Calculated properties

* BiRuFe₂O₆ (R3, rhombohedral): DFT (PBE) energy of formation -1.1 eV/atom
* Mo₃ReS₆Se₂ (P3m1, trigonal): PBE+D3(BJ) energy of formation -0.8 eV/atom
* SbScSe₂Te (R3m, rhombohedral): DFT-LDA energy of formation -0.8 eV/atom
* HfZrTi₂O₈ (C222, orthorhombic): r2SCAN meta-GGA (remark: doubtful: it includes the strain energy of another functional's geometry) energy of formation -3.6 eV/atom
* VTi₂ZrN₄ (P2/m, monoclinic): DFT (PBEsol) energy of formation -1.7 eV/atom
* Sr₂NbSnO₆ (I4/m, tetragonal): SevenNet-0 (machine-learned potential) energy of formation -2.5 eV/atom
* Au₂ClI (P4mm, tetragonal): PBE+D3(BJ) energy of formation 0.0 eV/atom
* AuIn (P4/mmm), started as P4/mmm: DFT (PBE) energy of formation -0.1 eV/atom; vs measured: AuIn (phase not stated): formation enthalpy -10.8 kcal/mol, or -0.234 eV/atom (298.15 K)
* AlCu (R3̄m, rhombohedral): r2SCAN meta-GGA energy of formation -0.1 eV/atom; vs measured: AlCu (η2, C2/m): formation enthalpy -39.9 kJ/mol
* Nb₃TaO₈ (Cmmm, orthorhombic): optB88-vdW (remark: doubtful: it includes the strain energy of another functional's geometry) energy of formation -2.9 eV/atom
* InAl₃N₄ (P3m1, trigonal): PET-MAD-S 1.6 (machine-learned potential) energy of formation -1.2 eV/atom
* CdCl2-type NiCl₂ (R3̄m, rhombohedral): DFT-LDA energy of formation -0.8 eV/atom; vs measured: formation enthalpy -305.3 kJ/mol, or -1.055 eV/atom (298 K)
* InVNAs (P3m1, trigonal): r2SCAN meta-GGA energy of formation -0.3 eV/atom
* CdMnTe₂ (R3̄m, rhombohedral): RPBE (remark: doubtful: it includes the strain energy of another functional's geometry) energy of formation -0.2 eV/atom
* Pb₂BiTaO₆ (I4/m, tetragonal): SevenNet-l3i5 (machine-learned potential) energy of formation -1.7 eV/atom
* VSe (P63mc): DFT-LDA (remark: doubtful: it includes the strain energy of another functional's geometry) energy of formation -0.1 eV/atom